Calculated properties

1. Li$_{4}$Mn$_{3}$V(PO$_{4}$)$_{4}$ in Pm: r²SCAN+U effective density of states at the valence band edge at room temperature 5.8e+20 cm^-3, separation of the two highest valence bands in the VBM spin channel 0.03 eV, depth of the opposite-spin valence-band top below the VBM 1.65 eV
2. Sr$_{2}$CuAg$_{4}$Al$_{5}$ in Amm2: DFT-r2SCAN lightness in the CIE L*a*b* color space 82, CIE a* -1, CIE b* 1, chroma in the CIE L*a*b* colour space 2
3. Y$_{6}$PN$_{2}$S$_{2}$ in C2/m: DFT-r2SCAN mean Bader basin volume V$_{Bader}$ of Y 17.5 Å³, mean Bader basin volume V$_{Bader}$ of P 29.0 Å³, mean Bader basin volume V$_{Bader}$ of N 17.9 Å³, mean Bader basin volume V$_{Bader}$ of S 25.9 Å³
4. YRhBi in P-62m: DFT-r2SCAN average Y Bader charge 1.68 e, average Rh Bader charge -1.26 e, average Bi Bader charge -0.42 e
5. RbKMg$_{2}$P$_{2}$ in P4mm: r²SCAN+rVV10 n-type DOS effective mass 0.23 m₀, effective density of states in the conduction band at room temperature 2.8e+18 cm^-3, energy of the next conduction band above the lowest one 0.10 eV, hole effective mass 0.93 m₀, hole DOS mass m$_{dh}$ 2.6 m₀, effective density of states at the valence band edge at room temperature 1.1e+20 cm^-3
6. CrPd$_{5}$Bi in P4/mmm: DFT-r2SCAN density of states at the Fermi energy 0.73 per eV per atom
7. Hf$_{4}$Co$_{5}$Zn in P4/mmm: DFT-r2SCAN net magnetization 0.22 T, spin polarization of the density of states at the Fermi level 51 %
8. MnPd$_{6}$Au in P4/mmm: DFT-r2SCAN mean Bader basin volume V$_{Bader}$ of Mn 10.7 Å³, mean Bader basin volume V$_{Bader}$ of Pd 15.6 Å³, mean Bader basin volume V$_{Bader}$ of Au 17.3 Å³
9. Ge$_{2}$VO$_{6}$ in P2$_{1}$/c: r²SCAN+U shifted to the HSE06 gap n (λ = 589 nm, E at 8° to c) 1.93, refractive index n$_{b}$ at 589 nm 1.96, index of refraction at 589 nm approximately perpendicular to the bc-plane 2.03
10. V2WGe6 in C222: DFT-r2SCAN K$_{0}$ 150 GPa
11. LaYMgZn in F-43m: DFT-r2SCAN La 5d orbital occupancy per atom 3.0, occupied La 5d band center relative to the Fermi level -1.36 eV, La 4f orbital occupancy per atom 0.1, occupied La 4f band center relative to the Fermi level -0.70 eV, Y 4d orbital occupancy per atom 2.2, occupied Y 4d band center relative to the Fermi level -1.24 eV
12. LaNi$_{2}$Pt in R-3m: DFT-r2SCAN volume-normalized absorption cross section of a small nanosphere in water (400–700 nm) 17 μm²/μm³, volume-normalized absorption cross section of a small nanosphere in water (700–1350 nm) 4.5 μm²/μm³